DFT results

At the ωB97M-V//ωB97X-D3(BJ) level, the gas-phase addition Mo((CH3)3CN)2Cl2 + BCl3 → Mo(BCl2NC(CH3)3)((CH3)3CN)Cl3 (remark: not checked against measurements) shows an activation enthalpy ΔH‡ at 298 K for the singlet pathway from isolated reactants of 9.8 kJ mol⁻¹.
At the HSE06 on r2SCAN geometries level, an In atom (bonded to 6 O; 3.72 Å from the defect) at an O vacancy holding one H (charge +1; as H on metal; the missing O was bonded to 3 In and 1 Ga; nearest metals Ga at 2.0 Å, In at 2.1 Å, In at 2.2 Å, In at 2.4 Å and In at 3.6 Å) in indium gallium oxide (amorphous, 3 In per 1 Ga) (remark: such values missed their lab check, which had only other elements; a learned potential made the glass) shows a ¹¹⁵In NQCC (C_Q) of 259 MHz.
At the DFT (PBEsol) level, randomly placed interstitial O atoms in Co2Si (Pnma) (12.0 per 100 lattice sites, begun with parallel moments) shows an atomic RMSD from ideal lattice sites of 0.19 angstrom, a maximum principal strain relative to the perfect crystal at equal volume, in any cell, ±2 percentage points of 2.9 %, an average number of Si neighbors per interstitial atom of 2 and an average number of Co neighbors per interstitial atom of 3.9.
According to DFT (r2SCAN), a tin substitutional on silicon in TiSi (Pnma, #62) (remark: not checked against measurements) has a dissolution energy of Sn with elemental bulk Sn and Si as reference states of 1.93 eV.
At the DFT (r2SCAN) level, interstitial H in non-crystalline In-Sn oxide of metal ratio In:Sn = 5:1 (155-atom supercell, sample 4, EF at the CBM, referenced to ½H2) (remark: a learned potential made the glass; not checked against measurements; the trap may ionise in a larger cell; includes a lasting rearrangement of the glass) shows a defect formation energy at the lowest-energy site (q = -1, OH beside two trapped electrons) of -0.02 eV.
At the DD-PBE0 on r2SCAN geometries level, gallium interstitial in amorphous Al3O3N (charge 0 e, most stable site in each amorphous cell, cell-averaged) (remark: not checked against measurements; a learned potential made the glass; charge or spin leaves the guest in some cells; an electronic state is unsure) shows an E_sol (ref. free Ga atom) of 0.49 eV.
According to HSE06 on r2SCAN geometries, an extra Sc atom in hydrogenated amorphous silicon nitride (SiN:H) with 20% H (Fermi level at mid-gap) (remark: not checked against measurements; the glass is a bond-switching model; the guest binds to a flaw of the glass in some cells) has a charge state with the lowest formation energy of 1 e.
According to LC-ωPBE-D3(BJ)/SMD//B3LYP-D4 with no outer waters, the aqueous conversion of [La(C6H4O2)2(H2O)5]⁻ (distorted capped square antiprismatic, singlet, ligand bound by 4 phenolic O) to [La(C6H4O2)2(H2O)5]⁻ (dodecahedral, singlet, ligand bound by 3 phenolic O) (ligand, in any protonation state: catecholate) (remark: not checked against measurements) has a change in standard Gibbs free energy at 25 °C of 7.3 kJ mol⁻¹.
At the rev-vdW-DF2 level, Co(acac)3 adsorbed on Co/Si-terminated CoSi(100) precovered with 2.6 CH3 per nm² (1.56 nm² cell, acac: acetylacetonate) shows a total net Bader charge summed over the adsorbate atoms of -0.89 e, a Δφ on adsorption of -0.99 eV and a highest-frequency harmonic mode of the adsorbate of 3119 cm^-1.
At the r2SCAN with a full core hole level, the O atom (of those within 4 Å) whose 1s level changes most at an O vacancy (charge 0) in amorphous In-Ga-Zn-O (In:Ga:Zn = 3:1:2) (remark: such values missed their lab check; a learned potential made the glass; some sites may ionize in a larger cell; some sites include a lasting rearrangement of the glass) shows a 24-site average of the O K-edge NEXAFS centroid shift with respect to the same atom in the defect-free cell of -0.04 eV, an O K-edge XAS center-of-mass shift relative to the same atom with no defect (bottom of the range over 24 sites) of -0.43 eV, a change in centroid energy of an atom's O K-edge absorption on introducing the defect, highest of 24 sites of 0.33 eV, a variability (1 SD) of the shift in the intensity-weighted mean energy of the O K-edge absorption across 24 sites of 0.21 eV, a shift of the intensity-weighted mean energy of the oxygen K-edge absorption from the same atom's defect-free value, averaged across the 5 sites where the absorber is bound to 3 In and 1 Zn of 0.06 eV and a per-atom defect-induced shift of the O K-edge centroid, averaged over the 5 O sites coordinated by 1 In, 1 Ga and 2 Zn of -0.09 eV.
According to PBE0-D3(BJ)//ωB97X-D3(BJ), the gas-phase oxidative addition Rh(C2H4)2(acac) + CH4 → RhH(C2H4)2(acac)(CH3) (acac: acetylacetonate) (remark: the same calculation in ωB97M-V missed its lab check on activation energies) has an activation enthalpy ΔH‡ at 298 K for the singlet pathway from isolated reactants of 156.6 kJ mol⁻¹.
At the HSE06 ΔSCF on r2SCAN+rVV10 geometries level, a surface Hf atom (bonded to 6 O, and to O of the adsorbate; 2.0 Å below the adsorbate-free surface's top heavy atom) beside reacted COS (turned into CHO2S (with OH from the slab, on Hf)) on hydroxylated m-HfO2(-111) with terminal and bridging OH coverages of 2.3 and 2.3 nm⁻² (coverage 0.76 × 10¹⁴ cm⁻²) (remark: its lab check passed, but had no case like this; its calibration, in a metal, may not carry over; other products may be lower; less sure for a transition metal in a compound) shows a Hf 4f7/2 BE (vs. E_vac of the adsorbate-free surface, one-point calibration to experiment) of 21.51 eV.